First-principles data

Fe9Co7 (space group Pm-3m), interstitial Cu by r2SCAN meta-GGA -> lattice volume expansion due to a single copper interstitial 20.1 Å^3, change in total cell magnetisation on addition of one copper atom -1.14 μB
Cr₅N₆ (space group P6₃/mcm), Cu interstitial defect by r2SCAN meta-GGA -> lattice volume expansion due to a single copper interstitial 8.8 Å^3, change in total cell magnetisation on addition of one copper atom 1 μB
Mg₂C₃ (space group C2/m), Cu interstitial defect by r2SCAN meta-GGA -> lattice volume expansion due to a single copper interstitial 17.2 Å^3, change in total cell magnetisation on addition of one copper atom 0.00 μB
Zn₃HgO₄ (space group Pmn2₁), Cu interstitial defect by r2SCAN meta-GGA -> lattice volume expansion due to a single copper interstitial 14.0 Å^3, change in total cell magnetisation on addition of one copper atom 0.00 μB
Hf7SiO16 (space group P1), interstitial Cu by r2SCAN meta-GGA -> lattice volume expansion due to a single copper interstitial 24.2 Å^3, change in total cell magnetisation on addition of one copper atom 1 μB
zinc-blende GeSi, Cu interstitial defect by r2SCAN meta-GGA -> lattice volume expansion due to a single copper interstitial 5.9 Å^3, change in total cell magnetisation on addition of one copper atom 0.00 μB
SrBaO₂ (space group R3̄m), Cu interstitial defect by r2SCAN meta-GGA -> lattice volume expansion due to a single copper interstitial 17.4 Å^3, change in total cell magnetisation on addition of one copper atom 0.00 μB
In2AsP (space group P-4m2), interstitial Cu by r²SCAN+rVV10 -> lattice volume expansion due to a single copper interstitial 14.1 Å^3, change in total cell magnetisation on addition of one copper atom 0.00 μB
ZnMg₃Te₄ (space group P4̄3m), Cu interstitial defect by r²SCAN+rVV10 -> lattice volume expansion due to a single copper interstitial 5.8 Å^3, change in total cell magnetisation on addition of one copper atom 0.00 μB
AlFe₅Si₄ (space group P4/mmm), Cu interstitial defect by r2SCAN meta-GGA -> lattice volume expansion due to a single copper interstitial 24.1 Å^3, change in total cell magnetisation on addition of one copper atom 0.68 μB
CuGa5O8 (space group F-43m), interstitial Cu by r2SCAN meta-GGA -> lattice volume expansion due to a single copper interstitial 18.6 Å^3, change in total cell magnetisation on addition of one copper atom 0.98 μB
CuGe₁₂Si₁₆P₃ (space group P1), native Cu interstitial by r2SCAN meta-GGA -> lattice volume expansion due to a single copper interstitial 14.6 Å^3, change in total cell magnetisation on addition of one copper atom 1 μB
Ni₃B (space group Pnma), Cu interstitial defect by r2SCAN meta-GGA (remark: with one B atom pushed out of its site) -> lattice volume expansion due to a single copper interstitial 15.3 Å^3